Calculated properties

| formula | system | functional | remark | smallest bond length d(Hf–O) [angstrom] | max. Hf-O bond distance [angstrom] | hafnium–chlorine bond distance to the adsorbate [angstrom] |
|---|---|---|---|---|---|---|
| amorphous HfO<sub>2</sub> surface with OH at an areal density of 6.7 nm⁻² | surface Hf atom (bonded to 6 O, and to Cl of the adsorbate; 3.3 Å below the adsorbate-free surface's top heavy atom) beside intact adsorbed GaCl3, coverage 0.84 per nm² | r2SCAN+rVV10 | one small patch, and a learned potential made the glass; a bond of the surface opens | 1.97 | 2.36 | 3.05 |